First-principles data

1. Al$_{5}$PAs$_{4}$ [No. 119]: MS2 hole eff. mass (directional harmonic avg.) 0.305 m_e
2. zinc-blende AlAs [F-43m], (110) surface, 14.1 Å film: PBE (remark: doubtful: it includes the strain energy of another functional's geometry) surface energy γ 0.75 J/m²
3. Nb2C [P-3m1], (10-10) surface, 10.9 Å film: PBE density of states N(E) averaged over approximately E$_{F}$ ± 0.2 eV 0.696 states/eV per atom
4. LaYAl2O6 [R32], Hg substituting for Al, 1 in 8: PBEsol computed maximum gap around the Fermi energy 3.770 eV, computed HOMO-LUMO energy gap ΔE$_{HL}$ 0.000 eV
5. GaAl2N3 [Cm], neutral N vacancy (site 3 of 6), 36-atom cell: PBEsol (remark: doubtful: the moment doesn't fit the electron count, so bands are partly filled on this k-mesh) net spin magnetization integrated over the cell 0.686 μ_B, maximum atom-resolved spin moment 0.121 μ_B
6. VW [Cmmm]: PBEsol formation energy -0.07 eV/atom
7. InGa3N4 [P63mc], neutral N interstitial, 48-atom cell, from the pure elements: PET-OMat-S (machine-learned potential) formation energy 3.32 eV
8. Ta$_{2}$TiVSi$_{8}$ [No. 8]: PET-MAD-S 1.6 (machine-learned potential) volume per atom 14.0 Å³ per atom
9. B$_{4}$Sb$_{3}$As [No. 215]: AM05 incompressibility 112 GPa
10. Ge$_{4}$S$_{3}$Se$_{5}$(100) surface [No. 5], 10.2 Å film: PET-OMat-S (machine-learned potential) surface energy γ 0.28 J/m²
11. α-PbF$_{2}$ [No. 62]: HSE06@PBE computed minimum direct band gap 5.770 eV [measured: PbF2 (CaF2 type, Fm-3m): band gap 5.0 eV (approximate)]
12. SrN2 [I4/mmm], (001) surface, 12.6 Å film: PBE density of states N(E) averaged over approximately E$_{F}$ ± 0.2 eV 0.562 states/eV per atom
13. WTe$_{2}$, nanosheet: PBE workfunction 4.39 eV
14. GeSnO$_{4}$ [No. 31]: PBEsol mass density 6.548 g/cm3, average nearest-neighbor distance 1.941 angstrom, a-axis length 3.066 angstrom, unit cell dimension b 9.230 angstrom, lattice parameter c 4.577 angstrom, Sn–neighbour distance averaged over the 6 closest atoms 2.049 angstrom
15. InGa$_{3}$As$_{4}$(010) surface [No. 8], 4.1 Å film: PBE EA 3.64 eV
16. Ta5WC6 [Cmmm], (010) surface, 20.1 Å film: PBE average nearest-neighbor distance 2.184 angstrom, film thickness measured between the outermost atomic centers 18.07 angstrom, min. internuclear distance 2.068 angstrom
17. ordered In₀.₂₅Ga₀.₂₅Al₀.₅Sb [Pm], Ge replacing Al (site 1 of 2), 1 in 8: PBE (remark: doubtful) ΔE$_{sub}$ 0.88 eV
18. NaCl-type NaBr(110) surface, 8.5 Å film: PBE surface energy γ 0.25 J/m² [measured: NaBr (Fm-3m): surface energy 0.178 J/m² ((001) face, extrapolated to 0 K, cleavage or contact angle)]
19. Sr$_{2}$ZrTiO$_{6}$ [No. 225]: SevenNet-0 (machine-learned potential) formation energy -3.20 eV/atom
20. YScO$_{3}$(11$\bar{2}$0) surface [No. 161], 5.5 Å film: LDA EA 2.98 eV
21. ZrTiVN3 [P3m1], neutral Zr-on-V antisite, 24-atom cell, from the pure elements: PBE formation energy -1.18 eV
22. Hf2GeSiO8 [I-4], neutral Hf vacancy (site 2 of 2), 24-atom cell, from the pure elements: MACE-MPA-0 (machine-learned potential) formation energy 16.48 eV
23. Ba$_{2}$NbRuO$_{6}$ [No. 225]: PBE maximum atom-resolved spin moment 0.602 μ_B
24. LaY$_{3}$Se$_{4}$ [No. 221]: r2SCAN density of states N(E) averaged over approximately E$_{F}$ ± 0.4 eV 0.508 states/eV per atom